Computed values

## uncovered (0001) face of ruthenium, C atom (bonded to H and 2 C, and to 2 Ru of the surface) of intact adsorbed ZrCp(NMe2)3, at a coverage of 0.99/nm²
r2SCAN on r2SCAN+rVV10 geometries results
remark: partly dissociated, with a bond stretched by over 18%
Bader charge of C (ground state): -0.20 e
Bader charge of C (with the core hole, counting its charge): -1.20 e
adsorbate's gain of Bader electrons with the core hole (which overstates the charge transfer): 0.89

## hydroxylated (001) face of monoclinic-phase HfO2 bearing 7.6 bridging OH groups per square nanometer, C atom (in C7H11HfN; bonded to H, 2 C and Hf; one of 5 alike) of the adsorbed product of the step O-H* + O-Hf(C5H5)(NMe2)2* → (O)2Hf(C5H5)(NMe2)* + HNMe2 (earlier: HfCp(NMe2)3 binds at O-H and loses NMe2 as HNMe2), at a coverage of 0.95/nm²
r2SCAN on r2SCAN+rVV10 geometries results
remark: the product may have lower forms
Bader charge of C (ground state): -0.15 e
Bader charge of C (with the core hole, counting its charge): -1.25 e
adsorbate's gain of Bader electrons with the core hole (which overstates the charge transfer): 0.21
range of the initial-state C 1s shifts over the like atoms (highest less lowest): 0.13 eV

## clean hexagonal 4H-SiC(11-20), surface C atom (bonded to 3 Si, and to Si of the adsorbate; level with the adsorbate-free surface's top heavy atom) beside reacted SiH2Cl2 (split into ClH2Si (on C and Si) and Cl (on Si)), at a coverage of 0.93/nm²
r2SCAN on r2SCAN+rVV10 geometries results
remark: other products may be lower
Bader charge of C (ground state): -2.72 e
Bader charge of C (with the core hole, counting its charge): -2.37 e

## hydroxylated (-111) face of monoclinic-phase ZrO2 bearing 4.5 bridging OH groups per square nanometer, C atom (bonded to H and 3 F) of intact adsorbed CHF3, at a coverage of 0.75/nm²
r2SCAN on r2SCAN+rVV10 geometries results
remark: less sure, as electrons probably drifted into a level that the hole pulls down
Bader charge of C (with the core hole, counting its charge): 0.86 e
adsorbate's gain of Bader electrons with the core hole (which overstates the charge transfer): 0.13

## amorphous SiO2 surface at a coverage of 4.1 F atoms per nm², C atom (bonded to 2 H, N and C; C-N 1.46 Å, C-C 1.52 Å; one of 7 alike) of intact adsorbed Hf(NEt2)4, at a coverage of 0.69/nm²
r2SCAN on r2SCAN+rVV10 geometries results
remark: one small patch, and a learned potential made the glass; the surface is metastable, as it has a lower form
Bader charge of C (ground state): 0.42 e
Bader charge of C (with the core hole, counting its charge): -0.73 e
adsorbate's gain of Bader electrons with the core hole (which overstates the charge transfer): 0.07
range of the initial-state C 1s shifts over the like atoms (highest less lowest): 0.49 eV

## clean amorphous Al2O3 surface, C atom (in C2H3O2; bonded to 2 O and C) of reacted acetic acid (split into C2H3O2 (on Al) and H (on O)), at a coverage of 0.90/nm²
r2SCAN on r2SCAN+rVV10 geometries results
remark: one small patch, and a learned potential made the glass; other products may be lower; less sure, as electrons probably drifted into a level that the hole pulls down
Bader charge of C (with the core hole, counting its charge): 0.45 e
adsorbate's gain of Bader electrons with the core hole (which overstates the charge transfer): 0.16

## bare β-Si3N4(0001), C atom (in C2H5; bonded to 2 H and C, and to Si of the surface; one of 2 alike) of reacted GaEt3 (split into C2H5Ga (on N) and 2 × C2H5 (on Si)), coverage 0.67 per nm²
r2SCAN on r2SCAN+rVV10 geometries results
remark: the surface is metastable, as it has a lower form; other products may be lower
Bader charge of C (ground state): -0.76 e
Bader charge of C (with the core hole, counting its charge): -1.43 e
adsorbate's gain of Bader electrons with the core hole (which overstates the charge transfer): 0.27
range of the initial-state C 1s shifts over the like atoms (highest less lowest): 0.07 eV